DFT results

We ran r²SCAN on PdCdCs$_2$F$_6$ (space group No. 139) and found that its average volume per atom is 19 Å³ per atom.
We ran r²SCAN on CrMo$_4$V$_5$ (space group No. 123) and found that its formation energy from the elements is -0.1 eV/atom.
When CrBaCsF$_6$ (space group No. 74) is calculated with HSE06, the calculated E$_g$^dir is 4.69 eV.
We ran r²SCAN on ZnCo$_4$Ta (space group No. 216) and found that its interband imaginary permittivity ε″ at 0.5 eV is 93, its interband imaginary permittivity ε″ at 0.75 eV is 61, its interband imaginary permittivity ε″ at 1 eV is 48, its interband imaginary permittivity ε″ at 1.25 eV is 46, its interband imaginary permittivity ε″ at 1.5 eV is 34 and its interband imaginary permittivity ε″ at 2 eV is 23.